First-principles data

RPBE gives the (111) surface of NiAu7 in Fm-3m an E_ad of H using RPBE of -0.07 eV.
RPBE gives a (001)-oriented C₆Li₂O₆Zr₉ surface in C2/m, No. 12 (slab: large) an E_ad of H using RPBE of 0.75 eV.
RPBE predicts that a (100)-oriented C₃Hf₄N surface in Pm3̄m, No. 221 (slab: large) has an E_ad of H using RPBE of -0.09 eV.
RPBE predicts that a (111)-oriented Au₇IrMg₈Sn₈ surface in F4̄3m, No. 216 has an E_ad of H using RPBE of 0.07 eV, an E_ad of S using RPBE of -1.10 eV and a difference in energy of adsorption (H minus S) at the GGA-RPBE level of 1.16 eV.
RPBE predicts that a (110)-oriented AlInRh₂ surface in Fm3̄m, No. 225 has an E_ad of H using RPBE of -0.39 eV.
RPBE predicts that the (0001) surface of Sr3Ni4 in R-3m (slab: large) has an E_ad of H using RPBE of -0.49 eV, a RPBE-calculated adsorption energy E_ads for CO of -0.39 eV and a RPBE adsorption energy of H relative to that of CO of -0.10 eV.
RPBE predicts that a (100)-oriented zirconium dichloride surface in P1̄, No. 2 (remark: relaxed again to a c axis 21% longer than its try's) has an E_ad of H using RPBE of -0.62 eV.
RPBE predicts that the (001) surface of CuGeSbTe in P-421m (remark: relaxed again to a volume 9% larger than its try's) has an E_ad of H using RPBE of 0.56 eV, a RPBE-calculated adsorption energy E_ads for CO of -0.34 eV and a RPBE adsorption energy of H relative to that of CO of 0.89 eV.
RPBE gives a (0001)-oriented Co₉TbZr₂ surface in R3̄m, No. 166 an E_ad of H using RPBE of -0.74 eV, an E_ad of N using RPBE of -1.08 eV and a difference in energy of adsorption (H minus N) at the GGA-RPBE level of 0.34 eV.
RPBE predicts that a (101̄0)-oriented platinum monogermanide surface in P6₃/mmc, No. 194 has an E_ad of H using RPBE of 0.02 eV, a RPBE-calculated adsorption energy E_ads for CO of -0.18 eV and a RPBE adsorption energy of H relative to that of CO of 0.20 eV.
RPBE gives the (010) surface of Zr16Ge16Sb5As2Te9 in P2 (slab: large) an E_ad of H using RPBE of -0.11 eV, a RPBE-calculated adsorption energy E_ads for OH of 0.27 eV and a RPBE adsorption energy of H relative to that of OH of -0.37 eV.
RPBE gives the (100) surface of CoTi7N8 in Fm-3m an E_ad of H using RPBE of 0.15 eV.
RPBE gives a (110)-oriented Fe₃Zn surface in Fm3̄m, No. 225 (slab: large) an E_ad of H using RPBE of -0.64 eV, an E_ad of N using RPBE of -0.96 eV and a difference in energy of adsorption (H minus N) at the GGA-RPBE level of 0.33 eV.
RPBE gives a (001)-oriented Cu₄₉Ge₆Ni₂ surface in C2/m, No. 12 an E_ad of H using RPBE of -0.18 eV, a RPBE-calculated adsorption energy E_ads for OH of -0.08 eV and a RPBE adsorption energy of H relative to that of OH of -0.10 eV.
RPBE predicts that a (111)-oriented CoIn₃ surface in P4₂/mnm, No. 136 (slab: large) (remark: relaxed again to a volume 9% larger than its try's) has an E_ad of H using RPBE of -0.36 eV, a RPBE-calculated adsorption energy E_ads for CH₃ of 0.64 eV and a RPBE adsorption energy of H relative to that of CH₃ of -1.00 eV.
RPBE predicts that the (0001) surface of Ta2Nb2Ge2C3 in P-3m1 has an E_ad of H using RPBE of -0.05 eV.
RPBE predicts that a (301)-oriented AlCu₄Ni₄ surface in I4/mmm, No. 139 has an E_ad of H using RPBE of -0.45 eV, a RPBE-calculated adsorption energy E_ads for OH of -0.20 eV and a RPBE adsorption energy of H relative to that of OH of -0.25 eV.
RPBE predicts that a (001)-oriented GeIrPd₂Te₂ surface in Pnma, No. 62 (slab: large) has an E_ad of H using RPBE of -0.08 eV, an E_ad of S using RPBE of 0.11 eV and a difference in energy of adsorption (H minus S) at the GGA-RPBE level of -0.19 eV.
RPBE gives a (001)-oriented Bi₃₅CdIn₃₅O surface in Pm, No. 6 an E_ad of H using RPBE of -0.56 eV.
RPBE predicts that the (011) surface of W2C in Pnnm (slab: large) has an E_ad of H using RPBE of -0.46 eV.
RPBE predicts that a (210)-oriented Ga₅V₂ surface in P4/mbm, No. 127 has an E_ad of H using RPBE of -0.52 eV.
RPBE gives Ru₅Ta₃ in Pbam, No. 55 (slab: large) an E_ad of H using RPBE of -0.77 eV.
RPBE gives a (001)-oriented As₇Si₉V₈ surface in P4mm, No. 99 (slab: large) an E_ad of H using RPBE of -0.11 eV, an E_ad of S using RPBE of -0.52 eV and a difference in energy of adsorption (H minus S) at the GGA-RPBE level of 0.42 eV.
RPBE gives a (101̄0)-oriented As₂PaY surface in P6₃/mmc, No. 194 an E_ad of H using RPBE of -0.55 eV, a RPBE-calculated adsorption energy E_ads for CO of -2.08 eV and a RPBE adsorption energy of H relative to that of CO of 1.53 eV.